Simulation summary

Q: What does binary-encounter-Bethe (BEB) theory on Hartree-Fock orbitals with an ωB97M-V threshold give for gaseous SiFBr3 (name: tribromofluorosilane) (remark: this method missed its lab check)?
A: The peak total electron-impact ionization cross section is 14.0 Å².

Task: estimate the HSE06 on r2SCAN geometries result for a Zn atom (bonded to 4 O; 3.67 Å from the defect) at an O vacancy (charge 0; the missing O was bonded to 1 In and 3 Zn; nearest metals Zn at 1.5 Å, Zn at 1.6 Å, Zn at 1.6 Å, In at 2.4 Å and Zn at 3.6 Å) in amorphous In-Ga-Zn oxide (In:Ga:Zn = 1:1:4) (remark: such values missed their lab check; a learned potential made the glass).
Answer: quadrupole coupling C_Q of ⁶⁷Zn 15.1 MHz

Task: estimate the TASK result for nitrogen substituting for oxygen near the interface of amorphous Al$_{2}$O$_{3}$ on amorphous InGaZn$_{4}$O$_{7}$ (0.3 Å into the amorphous Al2O3 from interface 1, at a site bonded to 1 Al + 1 Ga + 2 Zn) (remark: one site in one model; a metastable level in HSE06; the glass itself may hold the carrier; includes a wider rearrangement of the stack; the same calculation in HSE06 missed its lab check).
Answer: transition level above valence band of amorphous InGaZn4O7 (0/-1) 0.40 eV

Task: estimate the rev-vdW-DF2//r2SCAN+rVV10 result for the reaction YCl3(PEt3)* + 3 H* (on O) → Y vacancy holding 3 H + YCl3(PEt3)(g) at a top Y atom (originally bonded to 5 O) on bare bixbyite Y2O3(111) (1.94 nm² cell) (remark: not checked against measurements; a state may be metastable).
Answer: desorption energy of the etch product 6.04 eV

Q: What does rev-vdW-DF2 give for the band of the C-O stretch of CO bonded to W (2 modes per cell) at the reacting site after the step W(CO)6 → W(CO)5* + CO* on Mo(110) (clean) (1.1 nm² cell) (remark: the product may have lower forms)?
A: The mean length of the stretching bonds is 1.153 Å.

Q: What does PBEsol ΔSCF on r2SCAN+rVV10 geometries give for a Si atom (bonded to 3 C and N) of intact adsorbed SiMe3(NMe2) on pristine β-Ga$_{2}$O$_{3}$(010) (coverage 0.73 per nm²) (remark: not checked against measurements; the surface is metastable, as it has a lower form)?
A: The core-level Si 2p3/2 binding-energy shift (relative to Si bonded to N and 3 C in gaseous SiMe3(NMe2)) is 1.02 eV.

Task: estimate the r2SCAN result for the ($\mathrm{N_{As}}$ + $\mathrm{Te_{As}}$) complex in gallium monoarsenide (charge +1, Cs symmetry, local vibrational mode: the 2nd highest of 3).
Answer: share of the mode's kinetic energy (on the defect's N) 0.94 and angle of the motion from a ⟨110⟩ direction (for the defect's N) 0 degrees

Task: estimate the r2SCAN result for a Ga atom (bonded to 4 O at 1.80 to 1.93 Å) in a-In-Ga-O (cation ratio In:Ga = 1:5) (defect-free, quenched sample 4) (remark: such values missed their lab check; a learned potential made the glass).
Answer: quadrupole coupling C_Q of ⁷¹Ga 33.6 MHz and field-gradient asymmetry η 0.55

Task: estimate the DD-PBE0 on HSE06 geometries result for Ca on Al's site next to Mg on Al's site in alpha-Al2O3 in R-3c (charge -1, spin 1/2, about C1 symmetry, nucleus: O with 4 Al at 1.86 to 1.98 Å, 4.93 Å from the atom with the most spin).
Answer: isotropic ¹⁷O hyperfine coupling a -3.44 MHz, axial ¹⁷O hyperfine coupling b (A∥ = a + 2b) -2.96 MHz, quadrupole coupling eQVzz/h of ¹⁷O 2.35 MHz and net spin on the atom (in its Voronoi cell) 0.015 electrons

Task: estimate the r2SCAN ΔSCF on r2SCAN+rVV10 geometries result for a C atom (in CH2O; bonded to 2 H and O, and to Rh of the surface) of the adsorbed product of the step OMe* → H2C=O* + H* (earlier: OMe is adsorbed alone) on Rh(111) (clean surface) (coverage 1.01 per nm²) (remark: not checked against measurements; the product may have lower forms).
Answer: core-level C 1s binding-energy shift (relative to C bonded to 3 H and O in gaseous MeOH, after adding the adsorbate-free surface's work function) -2.94 eV, initial-state part of the C 1s shift (relative to C bonded to 3 H and O in gaseous MeOH, after adding the adsorbate-free surface's work function) 1.25 eV and final-state (screening) part of the C 1s shift (relative to C bonded to 3 H and O in gaseous MeOH, after adding the adsorbate-free surface's work function) -4.19 eV

Task: estimate the r2SCAN-D4//ωB97X-D3(BJ) result for the gas-phase protolysis Sc(acac)3 + HI → Sc(acac)2I + Hacac (Hacac: acetylacetone (enol), acac: acetylacetonate) (remark: the same calculation in ωB97M-V missed its lab check on transition metals' reaction enthalpies).
Answer: reaction enthalpy at 298 K 30.6 kJ/mol

Q: What does r2SCAN+rVV10 give for a gain peak (mostly the antisymmetric O-C stretch of CH bonded to two O) in the infrared difference spectrum (after less before, reacting groups only, field normal to the surface, 20 cm-1 line width) of the step O-Ru(C5H5)* + HCOOH → O-Ru(O2CH)* + CpH (earlier: RuCp2 binds at O-H and loses Cp as CpH) on (101) surface of α-cristobalite SiO$_{2}$ with 4.9 Q³ silanols/nm² (1.6 nm² cell) (remark: not checked against measurements; the product may have lower forms)?
A: The infrared intensity gained (per cell, as that of one line of the same height) is 1.5 km/mol.

Q: What does LAK on r2SCAN geometries give for an O atom (neighbours Ga at 1.86 Å (which has 4 O), Ga at 1.90 Å (4 O), Ga at 1.94 Å (3 O); 2.88 Å from the defect) at an O vacancy with one H 2.2 Å away (charge -1; as H on metal; the missing O was bonded to 2 Ga and 1 Zn; the metals nearest to the vacant site are Ga at 1.6 Å, Ga at 1.7 Å, Zn at 2.4 Å, Ga at 3.0 Å and Ga at 3.1 Å) in a-Ga-Zn-O (cation ratio Ga:Zn = 5:1) (remark: such values missed their lab check; a learned potential made the glass; metals trap two of the electrons)?
A: The quadrupole coupling C_Q of ¹⁷O is 5.03 MHz and the field-gradient asymmetry η is 0.46.

Q: What does harmonic transition-state theory on RPBE//rev-vdW-DF2 give for SiH$_{3}$N(CH$_{3}$)$_{2}$* → SiH$_{2}$N(CH$_{3}$)$_{2}$* + H* on Si-terminated C54-TiSi$_{2}$(111) with 8.8 Br/nm² preadsorbed (1.36 nm² cell) (remark: the surface itself rearranges; an adsorbed state may be short-lived; it may split as it lands; the layer has a lower arrangement that the search missed; the search may have missed a lower arrangement of the layer; may include a further rebuilding of the surface; the layer is metastable; may be too fast, as any rise to the separated fragments isn't counted; the reactant is unbound in this method, so this means little)?
A: The log10 of the forward rate constant in s⁻¹ (200 °C) is -7.1, the log10 of the forward rate constant in s⁻¹ (300 °C) is -3.8 and the log10 of the forward rate constant in s⁻¹ (400 °C) is -1.5.

Task: estimate the RPBE//rev-vdW-DF2 result for the reaction SiHCl3* → SiCl3* + H* on Co/Si-terminated CoSi(100) precovered with 1.9 (EtCp) per nm² (1.56 nm² cell) (remark: any barrier to entering the layer is left out).
Answer: energy of the transition state relative to the gas-phase reactant 1.19 eV

Task: estimate the r2SCAN result for an O atom (bonded to 4 In; 3.16 Å from the defect) at interstitial H (charge -1; as H on metal; nearest metals In at 1.9 Å, In at 2.0 Å, In at 2.2 Å, In at 3.0 Å and Zn at 3.3 Å) in a-In-Zn-O (cation ratio In:Zn = 2:1) (remark: such values missed their lab check; a learned potential made the glass; usually not the lowest form at this charge; includes a lasting rearrangement of the glass).
Answer: quadrupole coupling C_Q of ¹⁷O 3.32 MHz and field-gradient asymmetry η 0.54